Calculated properties

| Compound | System | Theory | Remark | (0/-1) charge transition level above the VBM of monoclinic HfO2 [eV] | (-1/-2) charge transition level above the VBM of monoclinic HfO2 [eV] |
|---|---|---|---|---|---|
| Ge on Hf's site near the interface of monoclinic HfO2(001) on amorphous SiO2 | 0.5 Å into the monoclinic HfO2 from interface 2, at a site bonded to 7 O | HISS | one site in one model; a metastable level in HSE06; the same calculation in HSE06 missed its lab check | 5.33 | 4.44 |